{"formula": "y-Y₂Si₂O₇", "case": "H incorporated on the O sublattice (site 5 of 5), 1 out of 28", "xc": "AK13", "remark": "doubtful", "theoretical widest gap near the Fermi level [eV]": 3.350}
{"formula": "Zr₄Nb₂Fe₃Zn₃", "sg": "C2/m", "xc": "vdW-DF-C09", "remark": "doubtful: it includes the strain energy of another functional's geometry", "formation energy [eV/atom]": -0.2}
{"formula": "CsCl-type RhIn", "sg": "Pm3̄m", "case": "Cd incorporated on the Rh sublattice, 1 out of 16", "xc": "r2SCAN+rVV10", "density of states within about 0.4 eV of the Fermi level [states/eV per atom]": 0.498}
{"formula": "(001) Mg₅MnPt₆ surface", "sg": "Immm", "case": "18.7 Å thick", "xc": "HSE06", "density of states within about 0.2 eV of the Fermi level [states/eV per atom]": 0.234, "spin polarisation near the Fermi level [%]": 9.25, "largest spin moment on one atom [μB]": 4.409}
{"formula": "InGaF₆", "sg": "P3̄1c", "case": "neutral In vacancy, supercell size: 48 atoms", "xc": "HSE06", "remark": "doubtful", "theoretical widest gap near the Fermi level [eV]": 3.357}
{"formula": "(110) MgFeRhPt surface", "sg": "F4̄3m", "case": "6.4 Å thick", "xc": "HSE06", "density of states within about 0.2 eV of the Fermi level [states/eV per atom]": 0.374, "spin polarisation near the Fermi level [%]": -38.34, "largest spin moment on one atom [μB]": 3.712}
{"formula": "Ti₂Bi", "sg": "I4/mmm", "xc": "LDA", "remark": "doubtful: it includes the strain energy of another functional's geometry", "formation energy [eV/atom]": -0.2}
{"formula": "Y₂FeCo₃", "sg": "P6₃/mmc", "xc": "HISS", "net magnetic moment [μB/atom]": 0.9}
{"formula": "Ga2SnBi2", "sg": "I4/mmm", "xc": "SOGGA11", "density of states within about 0.4 eV of the Fermi level [states/eV per atom]": 0.525}
{"formula": "Zr2SSe3", "case": "sheet", "xc": "PBEsol", "lattice constant a [Å]": 12.85, "lattice constant b [Å]": 22.27, "height between the outermost atoms [Å]": 3.196}
{"formula": "La₃Ga₂Ge₄", "sg": "C2/m", "xc": "r2SCAN+SOC", "remark": "doubtful: it includes the strain energy of another functional's geometry", "formation energy [eV/atom]": -0.8}
{"formula": "perovskite LiNiH₃", "case": "neutral B at an interstitial site, supercell size: 40 atoms", "xc": "PBEsol", "density of states within about 0.4 eV of the Fermi level [states/eV per atom]": 0.142}
{"formula": "YScAg4", "sg": "Cmmm", "case": "(100) surface, 5.1 Å film", "xc": "HISS", "theoretical band gap [eV]": 0.0}
{"formula": "(112̄0) Ru₂CoAg surface", "sg": "P3m1", "case": "4.0 Å thick", "xc": "PBEsol", "surface energy [J/m2]": 2.6}
{"formula": "Cs4La4Bi4SeS", "sg": "Cmmm", "xc": "PET-OMat-S (machine-learned potential)", "formation energy [eV/atom]": -1.0}
{"formula": "Li₃SrTa₄O₁₂", "sg": "Im3̄", "case": "Cu incorporated on the Li sublattice, 1 out of 6", "xc": "r2SCAN+D3(BJ)-ATM", "substitution energy [eV]": 3.6}